Within PET-OMAD-S (machine-learned potential), a (100) slab of WGeSi (I4mm) (thickness t = 9.9 Å) is found to have a surface energy per unit area of 2.43 J/m^2.
Within PBE+D3(BJ), a sheet of 1T-SnSe2 (P-3m1) (1 layer) is found to have an energy of cleavage of 0.36 J/m^2.
SnLa₂ (P6₃/mmc) was studied in DFT (r2SCAN), where its ΔH_f equals -0.70 eV/atom.
A sheet of MoSeTe (P63mc) (3 layers) was studied in DFT (LDA) (remark: doubtful), where its electron affinity (EA) equals 5.57 eV.
A (001) slab of NaH (sodium hydride) (Fm-3m) (thickness t = 7.2 Å) was studied in HSE06@PBE, where its computed electronic band gap equals 4.05 eV.
Within GLLB-SC, HfSSe (R3m) is found to have a computed electronic band gap of 0.71 eV.
Within DFT (PBE), ordered SnAs₀.₇₅P₀.₂₅ (Pm-3m) is found to have an electronic DOS in a window of about ±0.4 eV centered on the Fermi energy of 0.365 states/eV per atom.
Within SevenNet-l3i5 (machine-learned potential), Al₂CuTi₃ (P2/m) is found to have a volume of 15.5 Å³/atom.
RuCo₅Lu₂B₄ (Cmmm) was studied in DFT (PBEsol), where its volume equals 10.7 Å³/atom.
Within rev-vdW-DF2, a (010) slab of Pb₃Se₂Te (C2/c) (thickness t = 13.2 Å) is found to have an electron affinity (EA) of 4.21 eV.
Within DFT (PBE), Na8Mg3InPb4 (P-6m2) is found to have a ΔH_f of -0.14 eV/atom.
Within DFT (PBEsol), a sheet of ZrSnTe4 is found to have an electron work function of 5.20 eV.
A neutral Si vacancy in Si₄GeC₃ (P-43m) (32-atom supercell, referenced to the pure elements) was studied in DFT (r2SCAN) (remark: doubtful), where its ΔE_f equals 1.80 eV.
Within PET-OMat-S (machine-learned potential), ordered In₀.₅Ga₀.₅AlSeS₂ (Pm) is found to have a modulus of rigidity (Hill average) of 12.35 GPa, an isotropic Young's modulus in the Voigt–Reuss–Hill (VRH) scheme of 31.83 GPa, a highest Γ-point phonon frequency of the simulation cell of 434.6 cm-1, a formation energy referenced to the Pm phases of InGaAl₂Se₆ and InGaAl₂S₆ of 9.606 meV atom⁻¹, a polycrystalline Poisson's ratio ν (Hill average) of 0.288 and a longitudinal wave velocity of the polycrystalline aggregate of 3.482 km s⁻¹.
Within SevenNet-l3i5 (machine-learned potential), the (110) surface of bcc Fe (Im-3m) (13.8 Å film) is found to have a surface energy per unit area of 1.53 J/m^2. Measurements on Fe (δ, Im-3m) find a mean surface energy of 2.08 J/m² (polycrystal).
Zr3TiRe8 (P3m1) was studied in revTPSS (remark: doubtful: it includes the strain energy of another functional's geometry), where its formation energy referenced to the P63/mmc phases of ZrRe₂ and TiRe₂ equals 3.768 meV atom⁻¹.
Within PBE+D4, a (11-20) slab of Zn₃SSe₂ (P3m1) (thickness t = 4.0 Å) is found to have an electron affinity (EA) of 3.38 eV.
Cl substituting for O (site 2 of 4) in BaSrRu2O6 (Amm2) (1 in 18) was studied in DFT (r2SCAN) (remark: doubtful), where its total spin magnetic moment of the cell equals 8.977 μ_B.
Within hybrid DFT (HSE06), the (0001) surface of β-Si3N4 (P63/m) (7.3 Å film) is found to have a computed electronic band gap of 3.18 eV. In experiments on bulk Si3N4 (amorphous), the band gap is 5.0 eV (298 K).
Within PBE+D3(BJ), a neutral Se vacancy in tetradymite-type Sb₂SeTe₂ ((0001)-oriented, in-plane biaxial strain of +2%, supercell size 35 atoms) is found to have an average outward displacement of the defect's nearest neighbors of -0.088 Å and a max. displacement of host atoms of 0.089 Å.
Within PET-OMAD-S (machine-learned potential), a (100) slab of Ga₃As₂Sb (C2) (thickness t = 12.4 Å) is found to have a surface energy per unit area of 0.55 J/m^2.
Within DFT (PBE), a neutral C vacancy in HfBaCCl (R3m) (28-atom supercell) is found to have an average outward displacement of the defect's nearest neighbors of 0.145 Å and a max. displacement of host atoms of 0.145 Å.
Within revPBE, a (100) film of Pt3Au2Cu (about 9 Å thick (on the ordered crystal's own axes), with Ag for the outermost Au) (remark: doubtful) is found to have an electronic DOS in a window of about ±0.2 eV centered on the Fermi energy of 0.610 states/eV per atom.
Within DFT (PBEsol), Cu₅Pt (Cmmm) is found to have a ΔH_f of -0.09 eV/atom.